Simulation summary

With optB88-vdW//rev-vdW-DF2, we obtain for the reaction CHNH* → CH* + NH* on Si-terminated C54-TiSi2(111) (remark: the same calculation in rev-vdW-DF2 missed its lab check; the surface itself rearranges) a barrier height from the adsorbed reactant to the transition state of 1.04 eV.

With rev-vdW-DF2//r²SCAN+rVV10, we obtain for the reaction Hf* + 4 Cl* + 2 HBr(g) → Hf vacancy + HfCl2Br2(g) + 2 HCl(g) at a top Hf atom (originally bonded to 4 O and 3 Cl) on chlorinated monoclinic HfO2(-111), with 9.2 Cl per nm² (1.31 nm² cell) (remark: r2SCAN+rVV10 missed its lab check on which materials etch; includes the strain of a crowded layer; may include a rearrangement of the surface) a net reaction energy per atom removed of 0.80 eV.

With B2GP-PLYP-D3(BJ)//ωB97X-D3(BJ), we obtain for I-atom loss on electron ionization of gaseous CHF2I (products: CHF2⁺ + I + 2 e⁻) (remark: this method's mean absolute error is over its lab check's limit) a thermochemical threshold E_th(0 K) of 10.84 eV.

With HSE06 on r²SCAN geometries, we obtain for a Zn atom (bonded to 5 O at 1.96 to 2.22 Å) in a-InGaZnO (In:Ga:Zn = 2:1:2) (pristine, quenched model 2) (remark: such values missed their lab check; a learned potential made the glass) a ⁶⁷Zn quadrupole coupling constant (C_Q) of 14.6 MHz.